Calculated properties

hybrid DFT (HSE06) gives Ti on La's site in hexagonal La2O3 (P-3m1) (charge 0, spin 1/2, about Cs symmetry, nucleus: La with 7 O at 2.34 to 2.77 Å, 3.44 Å from the atom with the most spin) (remark: hardly checked against measurements for such a metal; the isotropic part lacks core polarization) an isotropic part of the ¹³⁹La hyperfine tensor of 28.4 MHz and an axial component T of the ¹³⁹La A-tensor (A∥ = a_iso + 2T) of -0.68 MHz.